{"compound": "MgNbRuIr", "space_group": "F-43m", "method": "r2SCAN", "B0 [GPa]": 222}
{"compound": "Sr₈IrRu₃", "space_group": "Pm3̄m, no. 221", "method": "PET-OMat-S (machine-learned potential)", "B0 [GPa]": 31}